amorphous In-Ga-Zn oxide (In:Ga:Zn = 4:2:3), O atom (neighbours Ga at 1.82 Å (which has 2 O), Zn at 1.97 Å (4 O), In at 2.10 Å (5 O); 2.95 Å from the defect) at an O vacancy holding one H (charge 0; as H on metal; the missing O was bonded to 1 In, 1 Ga and 1 Zn; nearest metals Ga at 2.1 Å, Zn at 2.2 Å, In at 2.5 Å, Zn at 3.0 Å and Zn at 3.5 Å) by DFT-r2SCAN (remark: a learned potential made the glass; it may ionize in a larger cell; this form is never the stable one in HSE06) => s-like net spin within the atom's PAW radius 0.007 electrons, p-electron spin moment of the atom within its PAW sphere 0.067 electrons